Simulation summary

compound; space group; method; remark; energy of mixing from NaScNCl and LiScNCl in the R3m structure [meV/atom]
NaLi2Sc3N3Cl3; Cm; revPBE; doubtful: it includes the strain energy of another functional's geometry; 3.641